With LDA+U, we obtain for a Sn atom occupying a Bi lattice site in a sheet of NiBi2F8 (1 in 6) (remark: not the ground state) a net spin magnetic moment per cell of 7 μB and a max. atomic spin moment ms of 1.794 μB.

With r²SCAN, we obtain for a Sr atom occupying a Ba lattice site (8-fold site) in Ba3SiO5 (space group I4/mcm) (1 in 12) a lattice parameter a of 7.267 angstrom, a lattice parameter c of 11.23 angstrom, a mean distance between the dopant and its 8 nearest neighbours of 2.729 angstrom and a change in cell volume per atom of -1.256 %.

With HSE06+D3, we obtain for ZnSbI (space group Cmcm) a calculated lowest direct band-gap energy E_dir of 1.194 eV.

Calculations on Sr4Mg2In6Al7Cd (space group P-42m) (far pair) with r²SCAN+rVV10 (remark: doubtful) yield an E_int of the pair (< 0 for attraction) of 0.112 eV.